Calculated properties

compound & space group & system & method & remark & result \\
\hline
a bilayer of GaSe-type In2SSe (Se-In-In-S from the bottom) on GaSe-type In2SSe (S-In-In-Se from the bottom) in AbbA BccB stacking & - & sites lettered from the bottom, anions in capitals & DFT-LDA & not checked against measurements & valence band maximum with respect to the top-surface vacuum level -6.086 eV; CBM vs. vacuum (top surface) -4.927 eV \\
amorphous In-Zn oxide (In:Zn = 1:5) & - & O atom (neighbours Zn at 1.90 Å (which has 3 O), Zn at 1.92 Å (4 O), Zn at 2.01 Å (4 O), Zn at 2.04 Å (4 O); 2.4 Å from the defect) at an O vacancy (charge +2; the missing O was bonded to 4 Zn; nearest metals Zn at 1.9 Å, Zn at 2.3 Å, Zn at 2.3 Å, Zn at 2.6 Å and Zn at 3.1 Å), 1 eV broadening, energy scale calibrated to ZnO's measured peak & r²SCAN with a full core hole & such values missed their lab check; a learned potential made the glass & leading-edge position of the O K-edge XAS at σ_abs = 0.25 Mb 531.83 eV; O K-edge absorption centroid position in the 528–548 eV window 538.95 eV; O K-edge NEXAFS peak position (1st of 3) 535.1 eV; O K-edge NEXAFS peak energy (2nd peak out of 3) 540.5 eV; O K-edge XANES peak position (peak 3 of 3) 542.8 eV \\
fully H-covered Ge(111) (one terminal H per top Ge) & - & O atom (in ClMoO2; bonded to Mo; one of 2 alike) of the adsorbed product of the step Ge-H* + MoO2Cl2 → Ge-MoO2Cl* + HCl, coverage 0.80 per nm² & r²SCAN on r²SCAN+rVV10 geometries & the product may have lower forms & initial-state Bader charge of O (no core hole) -0.80 e \\
CuAl2 & I4/mcm & randomly placed Ta atoms on Al sites, 2.9 per 100 lattice sites, or 4% of the Al sites & r²SCAN on PBEsol geometries & - & N(E_F) 0.32 states/(eV atom) \\
Mo & Im-3m & adsorbed atomic B on the (110) surface, unreconstructed, with the step along [1-11], on the vicinal (5 4 -1) surface with terraces 11.5 Å wide, one B per 8.1 Å of step & RPBE on rescaled PBEsol geometries & the same calculation in r2SCAN+rVV10 missed its lab check & E_terrace − E_step (total energies at the most stable site of each kind, positive if the step is preferred) 0.39 eV; change in step energy per unit length on moving B from the terrace to the step -47 meV/Å; dilute-limit Boltzmann estimate of log10(best step site occupancy/best terrace site occupancy) at 25 °C 6.5; dilute-limit Boltzmann estimate of log10(best step site occupancy/best terrace site occupancy) at 200 °C 4.1; dilute-limit Boltzmann estimate of log10(best step site occupancy/best terrace site occupancy) at 400 °C 2.9 \\
NbSi2 & P6222 & Rh migration by the vacancy mechanism, on Nb's site, paired with a vacancy of Nb & RPBE on r²SCAN geometries & not checked against measurements & impurity–vacancy binding energy (positive if attractive) 0.30 eV \\
Nb & Im-3m & free-standing 1.82 nm thick (111) film, 19 atomic layers, 300 K, current along [10-1] & PBEsol on rescaled r²SCAN geometries & not checked against measurements; functionals differ widely on its moments & ballistic conductance normalised to width 15.0 G₀/nm; ballistic conductance per unit area 0.644 ×10¹⁵ S/m²; per-area ballistic conductance ratio (G/A)/(G/A)_bulk 0.337; conductivity ratio σ/σ_bulk assuming equal, constant relaxation times 0.140 \\
clean (110) surface of tantalum & - & surface Ta atom (bonded to 10 Ta, and to Si of the adsorbate; level with the adsorbate-free surface's top heavy atom) beside the adsorbed product of the step SiH2Cl2 → SiH2Cl* + Cl*, coverage 0.81 per nm² & RPBE ΔSCF on r²SCAN+rVV10 geometries & its lab check passed, but had no case like this; the product may have lower forms & Ta 4f7/2 BE (vs. E_F, one-point calibration to experiment) 21.84 eV; Ta 4f7/2 BE shift from the substrate signal 0.27 eV \\
TiRu & Pm-3m & dissolved Au, rich limits set by the pure elements or spontaneous vacancies, ignoring other compounds & PBEsol on r²SCAN geometries & the same calculation in r2SCAN missed its lab check; this route is in doubt & activation energy for Ru-vacancy-mediated diffusion at equilibrium under Ru-rich conditions, referenced to the most stable site 7.28 eV; Q (V_Ru mechanism, equilibrium, Ti-rich, from the most stable site) 5.00 eV \\
4H-SiC & P6_3mc & Si antisite on the C site paired with a C antisite on the Si site, in its lowest form at each charge & DFT (r2SCAN) & not checked against measurements & relaxation volume in charge state +1 with the Fermi level at the valence band maximum 4.1 Å^3; relaxation volume for q = +1, E_F at the CBM 4.5 Å^3; dE_f/dε_∥ ((001) biaxial strain, tension positive, charge state +1, E_F = E_VBM) -99 meV/%; rate of change of the formation energy with uniaxial-stress tensile strain along [100], q = +1, Fermi energy at the valence band edge, lowest value over orientations -72 meV/%; maximum strain derivative of the defect formation energy over orientations, uniaxial tension along [100], charge state +1, Fermi level at the VBM 24 meV/% \\
amorphous Ga2O3 & - & defect-free & HSE06 ΔSCF on r²SCAN geometries & such values missed their lab check; a learned potential made the glass & shift in the mean O 1s − Ga 2p binding-energy difference vs. crystalline β-Ga2O3, averaged over 8 quenched samples -0.09 eV; relative chemical shift of the mean O 1s binding energy with respect to Ga 2p, vs. crystalline β-Ga2O3, lowest of 8 quenched samples -0.12 eV; Δ⟨BE(O 1s) − BE(Ga 2p)⟩ vs crystalline β-Ga2O3, max over 8 quenched samples -0.03 eV; spread (1 SD) of the change in the mean O 1s − Ga 2p core-level binding energy separation among 8 quenched structures 0.03 eV \\
surface-hydroxylated α-Al2O3(0001) with bridge-bonded OH at an areal density of 15.3 nm⁻² & - & band of the antisymmetric Si-C stretch of CH3 bonded to Si (one mode per cell) at the reacting site after the step O-H* + O-SiMe2(NMe2)* → (O)2SiMe2* + HNMe2 (earlier: SiMe2(NMe2)2 binds at O-H and loses NMe2 as HNMe2), 1.4 nm² cell & DFT (PBEsol) & not checked against measurements; the product may have lower forms & infrared intensity per cell for polarization perpendicular to the surface 0.0 km/mol \\